Within GGA-PBEsol, a neutral La monovacancy in MgLa2Ni4Sb3 (space group P-4m2) (30-atom supercell) is found to have a near-Fermi-level density of states (DOS, window half-width ≈ 0.4 eV) of 0.605 states/eV per atom.

Within r²SCAN, a V3Mo2Ru(010) slab (space group Cmmm) (19.2 Å thick layer) is found to have a near-Fermi-level density of states (DOS, window half-width ≈ 0.2 eV) of 0.663 states/eV per atom.

Within HISS, the (10-10) surface of PtNi3 (space group R-3m) (6.8 Å film) is found to have a near-Fermi-level density of states (DOS, window half-width ≈ 0.2 eV) of 0.255 states/eV per atom, a spin polarisation near the Fermi level of -16.55 % and a largest single-site spin moment (m_max) of 0.998 μB.

Within r²SCAN, Mn2ReCdGe2 (space group Cccm) is found to have a theoretical energy band gap of 0.0 eV.

Within GGA-PBEsol, Hf at a substitutional site in Ni (space group Fm-3m) (on 1 of 27 sublattice sites) is found to have a near-Fermi-level density of states (DOS, window half-width ≈ 0.4 eV) of 1.478 states/eV per atom, a spin polarisation near the Fermi level of -54.18 % and a largest single-site spin moment (m_max) of 0.604 μB.

Ag2Al7 (space group P-31m) was studied in optB88-vdW, where its theoretical energy band gap equals 0.0 eV.

Within PET-OMat-S (machine-learned potential), a neutral Cu monovacancy (site 1 of 3) in Ba2Cu4GeSb3 (space group P-4m2) (30-atom supercell, referenced to the pure elements) is found to have an E_f of 0.3 eV.

The (11-20) surface of Sr2CoCuP2 (space group P-6m2) (3.9 Å film) was studied in HSE12s, where its magnetization M equals 0.3 μB per atom.